Task: estimate the PBE0-D3(BJ)/SMD//B3LYP-D4 result for the wet-etch reaction in which liquid water breaks the Ge-Ge bond of germanium modeled as a GeH2(GeH3)-GeH3 cluster (model with 4 extra explicit waters, reacting directly in pure water without forming an adduct) (remark: this method missed its lab check).
Answer: Gibbs free energy of the reactant complex relative to the separated reactants at 25 °C 20.5 kJ mol⁻¹, relative Gibbs energy of transition state 1 with respect to the separated reactants, Ge-O bond forming, Ge-Ge bond breaking and 2 H transfers, at 25 °C 165.8 kJ mol⁻¹, Gibbs energy with respect to the infinitely separated reactants of the intermediate with the bond cleaved and a new group attached to the centre at 25 °C 162.0 kJ mol⁻¹ and ΔG_PC relative to isolated reactants (T = 25 °C) 50.5 kJ mol⁻¹

Q: What does ωB97M-V//ωB97X-D3(BJ) give for the gas-phase dissociative ionization e⁻ + SiCl3(iPr-amd) → SiCl2(iPr-amd)⁺ + Cl + 2 e⁻ (iPr-amd: N,N'-diisopropylacetamidinato) (remark: not checked against measurements)?
A: The thermochemical threshold at 0 K is 9.08 eV.

Q: What does HSE06//r2SCAN+rVV10 give for the reaction OH(surface) + 1/2 Br2(g) → Br(surface) + 1/2 O2(g) + 1/2 H2(g) on OH/H-terminated GaN(10-10) (OH on every top Ga, H on every top N) with 1.0 OH nm⁻² exchanged for Br (0.99 nm² surface cell) (remark: not checked against measurements)?
A: The ΔE_r averaged over coverage from 0 to this value is 1.43 eV.

Task: estimate the HSE06 on r2SCAN geometries result for a Ga atom (bonded to 5 O at 1.86 to 2.10 Å) in non-crystalline Ga-Zn oxide of metal composition Ga:Zn = 2:1 (pristine structure from quench run 3) (remark: such values missed their lab check; a learned potential made the glass).
Answer: C_Q(⁷¹Ga) 18.0 MHz

Task: estimate the ωB97M-V with measured sublimation enthalpies result for W(CH3)6(g) + 3 N2H4(g) → W(s) + 6 HCN(g) + 12 H2(g) (remark: this method missed its lab check).
Answer: reaction enthalpy at 298 K 3.40 eV

Q: What does r²SCAN give for interstitial Mo in amorphous Y2O3 (defect charge +2, energetically preferred site of each cell, arithmetic mean over cells) (remark: this method missed its lab check; a learned potential made the glass; an electronic state is unsure)?
A: The distance from Mo to its nearest neighbor is 2.00 Å.

Q: What does r²SCAN give for a Ga atom (with a share of the trapped electrons; neighbours O at 1.84, 1.87 and 1.88 Å; nearest metal In at 2.60 Å; 2.95 Å from the defect) at an O vacancy holding one H (charge -1; as H on metal; the missing O was bonded to 3 In and 1 Zn; nearest metals In at 2.0 Å, Zn at 2.2 Å, In at 2.3 Å, In at 2.3 Å and Ga at 3.0 Å) in amorphous In-Ga-Zn-O (In:Ga:Zn = 3:1:1) (remark: a learned potential made the glass; it may ionize in a larger cell; metals trap two of the electrons, and in HSE06 such forms are almost never as stable as charge +1; includes a lasting rearrangement of the glass)?
A: The defect-induced increase in the s-electron population of the atom's sphere is 0.14.

Q: What does transition-state theory with Eckart tunneling on ωB97M-V//ωB97X-D3(BJ) give for the gas-phase protolysis Pt(CH3O)2F4 + CH3OH → Pt(CH3O)3F3 + HF (remark: this method missed its lab check on rates; strong spin-orbit coupling is left out)?
A: The log10(k_∞/k_coll) at 100 °C is -11.4, the log10(k_∞/k_coll) at 200 °C is -9.9, the log10(k_∞/k_coll) at 300 °C is -9.0 and the log10(k_∞/k_coll) at 400 °C is -8.2.

Task: estimate the r²SCAN result for Y migration by the vacancy mechanism in Mo3Si (Pm-3n) (on Mo's site, paired with a vacancy of Mo).
Answer: Q_B(Y, TS) from Bader charge analysis 1.26 e, Y magnetic moment at the saddle point 0 Bohr magnetons, transition-state relaxation volume 7.2 Å^3, minimum Y-Mo distance at the transition state 2.52 Å and minimum Y-Si distance at the transition state 2.78 Å

Task: estimate the HSE06 result for substitutional Cl at the O site in a-InGaZnO with In:Ga:Zn = 1:4:1 (on a threefold-coordinated O site with Ga (1.83, 1.87 Å) and In (2.25 Å) neighbors in the pristine host) (remark: a learned potential made the glass; not checked against measurements; one site in one model).
Answer: Fermi level, counted upwards from the conduction band minimum, at which the ion takes two electrons and parts into a neutral O vacancy and a distant ion (charge +1) 0.10 eV

Q: What does rev-vdW-DF2 + harmonic transition-state theory give for inward diffusion of F at the Nb(110) surface (1.6 F atoms/nm², from its most stable site on the surface to that up to 2.15 Å deep) (remark: not checked against measurements)?
A: The log₁₀[k(200 °C)/s⁻¹] is -29.4, the log₁₀[k(300 °C)/s⁻¹] is -22.1 and the log₁₀[k(400 °C)/s⁻¹] is -17.0.

Task: estimate the ωB97X-D3(BJ) result for an intermediate in the gas-phase ligand-exchange reaction TaH2Br3 + AlH3 → TaH3Br2 + AlH2Br (spin multiplicity 1, containing both the breaking and the forming bonds).
Answer: aluminum–bromine distance for the bond that the reaction forms 2.44 Å and Mayer bond order of the Al–Br bond formed in the reaction 0.60

Q: What does HSE06 give for an O interstitial next to Ti incorporated on the Hf sublattice in polar orthorhombic hafnium(IV) oxide (Pca2_1) (charge -1, spin 1/2, about C1 symmetry, nucleus: Hf with 8 O at 2.05 to 2.39 Å, 4.37 Å from the atom with the most spin) (remark: this charge is never the stable one; the electron may be partly the host's own; the isotropic part lacks core polarization)?
A: The Hf-177 isotropic HFCC is 0.61 MHz and the ¹⁷⁷Hf anisotropic hyperfine parameter b (A∥ = a + 2b) is 2.47 MHz.

Q: What does transition-state theory on r2SCAN+rVV10 give for the reaction GeH3Cl(g) → GeH3* + Cl* (dissociative adsorption; GeH3 goes to the Ge rest atom and Cl to the Ge adatom) at an adatom and the nearest rest atom (bare Ge and bare Ge) on 2×2 adatom structure of clean Ge(111) (1.66 nm² surface cell) (remark: this method missed its lab check on barriers)?
A: The common logarithm of the barrier-crossing frequency per free site, in s⁻¹, from the gas at 1 Torr and 300 °C is 2.6, the common logarithm of the barrier-crossing frequency per free site, in s⁻¹, from the gas at 1 Torr and 400 °C is 2.5, the common logarithm of the barrier-crossing frequency per free site, in s⁻¹, from the gas at 1 Torr and 500 °C is 2.4, the log10 of the rate coefficient in s⁻¹ for crossing the barrier out of the adsorbed state at 300 °C is 9.7, the log10 of the rate coefficient in s⁻¹ for crossing the barrier out of the adsorbed state at 400 °C is 10.0 and the log10 of the rate coefficient in s⁻¹ for crossing the barrier out of the adsorbed state at 500 °C is 10.2.

Q: What does harmonic transition-state theory on RPBE//rev-vdW-DF2 give for the elementary step AlI3* → AlI2* + I* on IrAl(110) (Al/Ir termination, Cl precoverage 7.8 nm⁻²) (surface cell area 1.02 nm²) (remark: the barrier may be too high, as the path starts above the reactants' lowest state; any barrier to entering the layer is left out; the saddle is mainly another motion than the bond's breaking; may be too fast, as any rise to the separated fragments isn't counted)?
A: The log10(s_r) at 300 °C, with s_r the reactive sticking coefficient without blocking by the layer is -17.4.

Task: estimate the r2SCAN+rVV10 result for a neutral Be atom on Ga's site in bare GaAs(110) surface (1.35 nm² surface cell).
Answer: average Be–host bond length in the topmost atomic layer 2.22 Å, mean distance from Be in the second atomic layer to its bonded host neighbours 2.30 Å, ⟨d(Be–host)⟩ for Be in atomic layer 3 2.29 Å, mean Be-host bond length in the third subsurface layer 2.28 Å and average Be–host bond length for Be in the sixth atomic layer 2.29 Å

Task: estimate the HSE06 result for a carbon dangling bond back-bonded to three silicon atoms near the interface of SiO2 with the (1-100) face of 4H-SiC (1.2 Å into the 4H-SiC from interface 2, total charge 0, reaction: C• + H2 → C-H + H) (remark: one path at one site in one model; this method missed its lab check).
Answer: initial-state energy on the reaction path, measured from the bare neutral dangling bond and isolated H2 -0.01 eV, transition-state energy relative to the isolated neutral dangling bond and gas-phase H2 0.76 eV, FS energy referenced to the separated reactants, neutral dangling bond and gas-phase H2 0.12 eV and asymptotic reaction energy (separated reactants to separated products) 0.11 eV

Task: estimate the PBEsol result for the band of the antisymmetric deformation of GeH3 bonded to Ge (4 modes per cell) at the reacting site after the step Ge2H6(g) → GeH3* + GeH3* (at two bonded surface atoms (bare Ge and bare Ge)) on otherwise H-covered Si(110) (1.3 nm² cell) (remark: not checked against measurements; the product may have lower forms).
Answer: integrated IR absorption intensity per cell, polarised along the surface normal 4.1 km/mol

Q: What does ωB97X-D3(BJ) give for the gas-phase proton-transfer reaction Al(CH3)2Cl + CH3SH → Al(CH3S)(CH3)2 + HCl?
A: The entropy change of the reaction at 298 K and 1 bar is -18.2 J/(mol K) and the ZPE contribution to the enthalpy of reaction is -3.8 kJ mol⁻¹.

Task: estimate the HSE06 ΔSCF on r2SCAN+rVV10 geometries result for a C atom (in C8H21HfN2S; bonded to 2 H, N and C; one of 4 alike) of the adsorbed product of the step O-Hf(NEt2)3* + H2S → O-Hf(NEt2)2(SH)* + HNEt2 (earlier: Hf(NEt2)4 binds at O-H and loses NEt2 as HNEt2) on SiO2(101) (α-cristobalite, single SiOH: 4.9 nm⁻²) (adsorbate coverage of 0.61 per nm²) (remark: not checked against measurements; the product may have lower forms).
Answer: core-level C 1s binding-energy shift (relative to C bonded to 2 H, N and C in gaseous Hf(NEt2)4, a mean over 8 such atoms) -0.19 eV

Q: What does r2SCAN + harmonic transition-state theory give for a non-defective Si-O bond near the SiO2-on-Al0.25Ga0.75N interface (polar faces) (1.4 Å into the amorphous SiO2 from interface 2, the N face, (000-1), of Al0.25Ga0.75N against SiO2, total charge 0, reaction: Si-O + H2 → Si-H + H-O) (remark: one path at one site in one model; the bonds that change differ from those named; the products have a lower arrangement; only H's modes are counted; no tunnelling; not checked against measurements)?
A: The k_r,H/k_r,D at 125 °C is 3.3 and the k_r,H/k_r,D at 400 °C is 2.3.

Task: estimate the PBEsol ΔSCF on r2SCAN+rVV10 geometries result for a surface Si atom (bonded to 3 N, and to C of the adsorbate; 0.3 Å below the adsorbate-free surface's top heavy atom) beside reacted Pt(MeCp)Me3 (split into C9H15Pt (on N and Si) and H (on N)) on beta-Si3N4 (0001) (clean surface) (adsorbate coverage of 0.67 per nm²) (remark: its lab check passed, but had no case like this; the surface is metastable, as it has a lower form; other products may be lower).
Answer: Si 2p3/2 binding energy (referenced to the vacuum level of the adsorbate-free surface, calibrated to one measured line) 106.34 eV and E_B(Si 2p3/2) − E_B(substrate Si 2p3/2) -0.38 eV

Q: What does r2SCAN on r2SCAN+rVV10 geometries give for a free-standing Hf0.5Zr0.5O2 slab (parent phase: monoclinic P21/c, orientation: (-111), cation layers: 6) (Hf and Zr in alternate planes, with 2 H2O taken up on each face, doped with 2 Y for Hf and 1 O vacancy per 44 Å² cell, dopants in the outermost cation layer at the face with the higher vacuum level before doping) (remark: not checked against measurements)?
A: The dopant formation energy with bixbyite Y2O3 as source and monoclinic HfO2 as sink is -0.146 eV per Y.

Task: estimate the r²SCAN result for a Ga atom (bonded to 4 O at 1.80 to 1.89 Å) in amorphous Ga-Zn oxide (Ga:Zn = 1:1) (defect-free, quenched sample 6) (remark: such values missed their lab check; a learned potential made the glass).
Answer: C_Q(⁷¹Ga) 9.1 MHz and EFG asymmetry parameter η 0.32

Task: estimate the HSE06 on r2SCAN geometries result for Zr-doped MgZnO2 (Pmc2₁), 6.25% Zr_Mg, 1.3×10²¹ cm⁻³ (ordered alloy, periodic dopants in charge state q = 0, undoped lattice parameters from r2SCAN, w/o SOC) (remark: not checked against measurements).
Answer: doped-to-undoped band velocity ratio at the Fermi surface, corrected for supercell band folding 1.03, unfolded-band spectral weight at k_F 90 %, Zr-derived fraction of the band at the Fermi level E_F 2.5 % and band weight on replaced host atom (undoped, at FS) 0.6 %

Task: estimate the HSE06 on r2SCAN geometries result for an O atom (bonded to 1 In, 2 Ga and 1 Zn; 3.44 Å from the defect) at interstitial H (charge +1; as a hydroxyl; nearest metals Zn at 2.3 Å, Zn at 2.6 Å, In at 2.7 Å, Ga at 2.7 Å and Zn at 2.7 Å) in a-InGaZnO4 (cooling rate 270 K/ps) (remark: such values missed their lab check; a learned potential made the glass).
Answer: C_Q (e²qQ/h) of ¹⁷O 3.04 MHz

Task: estimate the HSE06 result for Mg on Ti's site next to a vacancy of O in rutile TiO2 (P42/mnm) (charge -1, spin 1/2, about C1 symmetry, nucleus: Mg with 5 O at 1.95 to 2.04 Å, part of the defect, 3.38 Å from the atom with the most spin).
Answer: ²⁵Mg NQCC 11.6 MHz, EFG asymmetry parameter η 0.43 and spin density integrated over the atom's Voronoi cell 0.000 electrons

Q: What does r²SCAN give for an N vacancy in the near-interface region of Si3N4 on polar-face GaN (interface 1, GaN (0001) (Ga face)/amorphous Si3N4, d = 3.4 Å into the Si3N4) (remark: one site in one model; shallow levels aren't counted)?
A: The stable charge state at the VBM of GaN is 1 e and the stable charge state for the Fermi level at the GaN conduction band minimum is 0.00 e.

Task: estimate the B3LYP-D4/C-PCM result for the third intermediate in the aqueous cleavage of the Si-N bond of Si(NH2)F2-NHSiH3 (a cluster model of silicon nitride) by HF with H3PO4 (3 further explicit waters, etchant at 1 mol/L, its parts already together, associative path; at this point: adduct).
Answer: length of the Si–N bond to the leaving group 1.926 Å, interatomic distance between Si and O in the new bond 1.755 Å and angle between the newly formed bond and the leaving-group bond 91 deg

Q: What does r2SCAN on rescaled RPBE geometries give for P trapped at a vacancy in Co (P63/mmc) (ferromagnetic) (remark: not checked against measurements; this functional tends to overestimate metals' moments)?
A: The log₁₀ c_v for 50% P trapping at 100 °C (c_v in vacancies per host atom) is -61.8, the log₁₀ c_v for 50% P trapping at 400 °C (c_v in vacancies per host atom) is -34.4 and the log₁₀ c_v for 50% P trapping at 800 °C (c_v in vacancies per host atom) is -21.7.

Task: estimate the RPBE on r2SCAN geometries result for Mg diffusion by exchange with a vacancy in molybdenum hemicarbide (Mo2C) (Pbcn) (substituting for Mo, with an Mo vacancy partner, cell setting a < c < b) (remark: the same calculation in r2SCAN missed its lab check).
Answer: activation energy of diffusion at a fixed vacancy concentration 2.57 eV

Q: What does r²SCAN give for a Zn atom (bonded to 4 O; 3.64 Å from the defect) at an O vacancy (charge +2; the missing O was bonded to 2 In and 2 Zn; nearest metals Zn at 2.3 Å, Zn at 2.4 Å, In at 2.5 Å, In at 2.6 Å and Zn at 2.9 Å) in non-crystalline In-Zn oxide of metal composition In:Zn = 1:3 (remark: not checked against measurements; a learned potential made the glass; without the cell's charged background, about 0.2 eV higher per unit of positive charge; with the core hole its sign may differ)?
A: The initial-state ΔBE(Zn 1s) vs. the Zn mean in the defect-free film is 0.03 eV and the initial-state zinc 1s core-electron binding energy minus that of the same atom without the defect is 0.18 eV.